Task: estimate the r²SCAN result for tetragonal Ta₂NbIn (P4/mmm, tetragonal).
Answer: interband ε2 (3 eV) 19 and interband ε2 (5 eV) 8.8

Task: estimate the r²SCAN result for rhombohedral FePt₂Cu (R3̄m, rhombohedral).
Answer: interband ε2 (0.5 eV) 69, interband ε2 (0.75 eV) 45, interband ε2 (1 eV) 30, interband ε2 (1.25 eV) 29, interband ε2 (1.5 eV) 26 and interband ε2 (2 eV) 18

Task: estimate the r²SCAN result for HfPd9Al2 (P4/mmm).
Answer: interband ε2 (3 eV) 13 and interband ε2 (5 eV) 7.0

Q: What does r²SCAN give for monoclinic Sc₆SiSe₅ (C2/m, monoclinic)?
A: The interband ε2 (0.5 eV) is 56, the interband ε2 (0.75 eV) is 26, the interband ε2 (1 eV) is 8.8, the interband ε2 (1.25 eV) is 4.9, the interband ε2 (1.5 eV) is 3.6 and the interband ε2 (2 eV) is 4.1.

Task: estimate the r²SCAN result for ZrNi6Si4 (P-6m2).
Answer: interband ε2 (3 eV) 14 and interband ε2 (5 eV) 10

Task: estimate the r²SCAN+rVV10 result for La3MgN (Pm-3m).
Answer: interband ε2 (3 eV) 6.1 and interband ε2 (5 eV) 5.2

Task: estimate the r²SCAN result for orthorhombic Y₃Sc₄Pd₄ (Immm, orthorhombic).
Answer: interband ε2 (3 eV) 8.4 and interband ε2 (5 eV) 8.7

Task: estimate the r²SCAN result for tetragonal Ba₅Mg₄Zn₄ (I4/m, tetragonal).
Answer: interband ε2 (3 eV) 9.0 and interband ε2 (5 eV) 2.5

Q: What does r²SCAN give for HfTa2Si2 (P4/mbm)?
A: The interband ε2 (3 eV) is 15 and the interband ε2 (5 eV) is 12.

Q: What does r²SCAN+rVV10 give for cubic SmBi (samarium monobismuthide) (Fm3̄m, cubic)?
A: The interband ε2 (3 eV) is 13 and the interband ε2 (5 eV) is 9.0.

Q: What does r²SCAN give for cubic YScIrAg (F4̄3m, cubic)?
A: The interband ε2 (3 eV) is 9.4 and the interband ε2 (5 eV) is 10.

Q: What does r²SCAN+rVV10 give for orthorhombic Ba₂Au₂Bi (Immm, orthorhombic)?
A: The interband ε2 (0.5 eV) is 17, the interband ε2 (0.75 eV) is 12, the interband ε2 (1 eV) is 10, the interband ε2 (1.25 eV) is 15, the interband ε2 (1.5 eV) is 19 and the interband ε2 (2 eV) is 15.

Task: estimate the r²SCAN result for Sc13Ni6In (R-3m).
Answer: interband ε2 (0.5 eV) 60, interband ε2 (0.75 eV) 37, interband ε2 (1 eV) 35, interband ε2 (1.25 eV) 30, interband ε2 (1.5 eV) 26 and interband ε2 (2 eV) 21

Task: estimate the r²SCAN result for tetragonal La₂Rh₅Ga₂Sn (P4/mbm, tetragonal).
Answer: interband ε2 (3 eV) 13 and interband ε2 (5 eV) 11

Q: What does r²SCAN+rVV10 give for tetragonal BaGe₂Te₄ (I4/m, tetragonal)?
A: The interband ε2 (0.5 eV) is 11, the interband ε2 (0.75 eV) is 6.5, the interband ε2 (1 eV) is 7.1, the interband ε2 (1.25 eV) is 6.5, the interband ε2 (1.5 eV) is 4.8 and the interband ε2 (2 eV) is 6.4.

Task: estimate the r²SCAN result for rhombohedral BaAgGa₂ (R3̄m, rhombohedral).
Answer: interband ε2 (3 eV) 9.8 and interband ε2 (5 eV) 5.9

Task: estimate the r²SCAN result for tetragonal ScRuRh₂B (P4/mmm, tetragonal).
Answer: interband ε2 (0.5 eV) 26, interband ε2 (0.75 eV) 37, interband ε2 (1 eV) 22, interband ε2 (1.25 eV) 19, interband ε2 (1.5 eV) 14 and interband ε2 (2 eV) 22

Task: estimate the r²SCAN result for orthorhombic LaAl (Pbcm, orthorhombic).
Answer: interband ε2 (0.5 eV) 66, interband ε2 (0.75 eV) 64, interband ε2 (1 eV) 54, interband ε2 (1.25 eV) 41, interband ε2 (1.5 eV) 33 and interband ε2 (2 eV) 27

Task: estimate the r²SCAN result for Sr2IrSn6 (Amm2).
Answer: interband ε2 (0.5 eV) 43, interband ε2 (0.75 eV) 39, interband ε2 (1 eV) 32, interband ε2 (1.25 eV) 22, interband ε2 (1.5 eV) 17 and interband ε2 (2 eV) 14

Task: estimate the r²SCAN result for tetragonal YAu₂Al₄Si (P4/nmm, tetragonal).
Answer: interband ε2 (0.5 eV) 43, interband ε2 (0.75 eV) 40, interband ε2 (1 eV) 28, interband ε2 (1.25 eV) 23, interband ε2 (1.5 eV) 20 and interband ε2 (2 eV) 20

Task: estimate the r²SCAN result for monoclinic Ba₃Au₂Zn₄ (C2/m, monoclinic).
Answer: interband ε2 (0.5 eV) 50, interband ε2 (0.75 eV) 35, interband ε2 (1 eV) 35, interband ε2 (1.25 eV) 28, interband ε2 (1.5 eV) 17 and interband ε2 (2 eV) 10

Task: estimate the r²SCAN result for tetragonal Sc₂Ru₅InSi₂ (P4/mbm, tetragonal).
Answer: interband ε2 (3 eV) 18 and interband ε2 (5 eV) 8.8

Q: What does r²SCAN give for orthorhombic LaZn₇ (Immm, orthorhombic)?
A: The interband ε2 (0.5 eV) is 65, the interband ε2 (0.75 eV) is 66, the interband ε2 (1 eV) is 43, the interband ε2 (1.25 eV) is 29, the interband ε2 (1.5 eV) is 26 and the interband ε2 (2 eV) is 20.

Task: estimate the r²SCAN+rVV10 result for tetragonal In₄SnTe₅ (I4/mmm, tetragonal).
Answer: interband ε2 (0.5 eV) 44, interband ε2 (0.75 eV) 32, interband ε2 (1 eV) 13, interband ε2 (1.25 eV) 7.5, interband ε2 (1.5 eV) 7.5 and interband ε2 (2 eV) 14

Q: What does r²SCAN give for orthorhombic Y₅RhPd₂ (Pbam, orthorhombic)?
A: The interband ε2 (0.5 eV) is 76, the interband ε2 (0.75 eV) is 49, the interband ε2 (1 eV) is 32, the interband ε2 (1.25 eV) is 26, the interband ε2 (1.5 eV) is 22 and the interband ε2 (2 eV) is 14.

Q: What does r²SCAN give for monoclinic Pd₈AlP₂ (C2/m, monoclinic)?
A: The interband ε2 (3 eV) is 9.7 and the interband ε2 (5 eV) is 6.6.

Task: estimate the r²SCAN result for Sr2Pt3GaGe4 (P-4m2).
Answer: interband ε2 (0.5 eV) 66, interband ε2 (0.75 eV) 39, interband ε2 (1 eV) 27, interband ε2 (1.25 eV) 20, interband ε2 (1.5 eV) 22 and interband ε2 (2 eV) 16

Q: What does r²SCAN give for monoclinic Pd₅P₂ (C2/c, monoclinic)?
A: The interband ε2 (0.5 eV) is 73, the interband ε2 (0.75 eV) is 56, the interband ε2 (1 eV) is 39, the interband ε2 (1.25 eV) is 26, the interband ε2 (1.5 eV) is 22 and the interband ε2 (2 eV) is 17.

Q: What does r²SCAN give for ErZrSb (I4/mmm)?
A: The interband ε2 (0.5 eV) is 45, the interband ε2 (0.75 eV) is 38, the interband ε2 (1 eV) is 22, the interband ε2 (1.25 eV) is 15, the interband ε2 (1.5 eV) is 13 and the interband ε2 (2 eV) is 13.

Q: What does r²SCAN give for rhombohedral Li₄Pt₃Si (R32, rhombohedral)?
A: The interband ε2 (3 eV) is 12 and the interband ε2 (5 eV) is 5.4.

Task: estimate the r²SCAN result for MgAuP (P3m1).
Answer: interband ε2 (0.5 eV) 0.00, interband ε2 (0.75 eV) 1.9, interband ε2 (1 eV) 12, interband ε2 (1.25 eV) 4.9, interband ε2 (1.5 eV) 2.9 and interband ε2 (2 eV) 4.2

Q: What does r²SCAN+rVV10 give for La3Se2S (P-3m1)?
A: The interband ε2 (3 eV) is 1.8 and the interband ε2 (5 eV) is 6.2.